Computed values

[harmonic transition-state theory on r2SCAN+rVV10//rev-vdW-DF2] elementary step SiHCl3* + * → SiCl3* + H* on Ni(111) (remark: the same calculation in rev-vdW-DF2 missed its lab check on barriers; the path may rise further; it probably has a faster way to split; only an estimate, as no saddle converged; further bonds break past the saddle): log10 k_fwd (s⁻¹) at 200 °C = 8.9, log10 k_fwd (s⁻¹) at 300 °C = 9.4, log10 k_fwd (s⁻¹) at 400 °C = 9.9, log10 of the reverse reaction rate per site in s⁻¹ at unit coverages and 300 °C = -4.7, log₁₀ of the surface reaction probability per collision from the gas phase at 300 °C = -2.0